Q: What does DFT (r2SCAN) give for MgSc2O4 (Fd-3m, No. 227)?
A: The E_form is -3.57 eV atom⁻¹.

Task: estimate the DFT-PBEsol result for HfTa2N (P4/nmm).
Answer: E_form -0.90 eV atom⁻¹

Task: estimate the DFT (r2SCAN) result for chalcopyrite ZnSiAs2 (I-42d).
Answer: E_form -0.28 eV atom⁻¹
As measured, it has a formation enthalpy of -92.9 kJ/mol.

Q: What does DFT (r2SCAN) give for Sc2Pt4GaGe (Amm2)?
A: The E_form is -1.08 eV atom⁻¹.

Q: What does DFT (r2SCAN) give for delafossite AgScO2 (R-3m, No. 166)?
A: The E_form is -2.51 eV atom⁻¹.

Q: What does HSE06+D3 give for lanthanum borate (Pnma, No. 62)?
A: The E_form is -3.28 eV atom⁻¹.

Task: estimate the DFT (r2SCAN) result for CaNi6Si4 (P-6m2, No. 187).
Answer: E_form -0.58 eV atom⁻¹

Q: What does DFT (r2SCAN) give for NaAlSi2O6 jadeite?
A: The E_form is -3.01 eV atom⁻¹.
Measurements on it find a formation enthalpy of -3012 kJ/mol (jadeite, 298.15 K).

Q: What does r²SCAN+rVV10 give for Ag2Cu2TiS4 (I-42m, No. 121)?
A: The E_form is -0.66 eV atom⁻¹.

Task: estimate the DFT (r2SCAN) result for Dy2Pd2In (P4/mbm, No. 127).
Answer: E_form -0.96 eV atom⁻¹

Q: What does DFT (r2SCAN) give for ordered Mg0.5Hg0.5Te (I-42d, No. 122)?
A: The E_form is -0.62 eV atom⁻¹.

Q: What does r²SCAN+rVV10 give for Ag2InBSe4 (I-4)?
A: The E_form is -0.31 eV atom⁻¹.

Q: What does r²SCAN+U give for AgV2O6 (P-1, No. 2)?
A: The E_form is -1.86 eV atom⁻¹.

Task: estimate the hybrid DFT (HSE06) result for ordered Ta0.5Nb0.5O2 (C2/m, No. 12).
Answer: E_form -2.69 eV atom⁻¹

Task: estimate the DFT (r2SCAN) result for KIr2O6 (P-31m).
Answer: E_form -0.99 eV atom⁻¹

Q: What does DFT (r2SCAN) give for BiInO4 (P2/c, No. 13)?
A: The E_form is -1.30 eV atom⁻¹.